DFT results

We ran HSE06 ΔSCF on r²SCAN+rVV10 geometries on an F atom (bonded to 2 Hf of the surface) of reacted F2 (split into 2 × F (on Hf)) on fluorinated monoclinic HfO2(001), with 7.6 bridging F per nm² (coverage 0.95 per nm²) (remark: its lab check passed, but had no case like this; one of several forms of this termination; the surface is metastable, as it has a lower form; other products may be lower) and found that its BE(F 1s) relative to E_vac of the surface prior to adsorption (single-line experimental calibration) is 691.12 eV.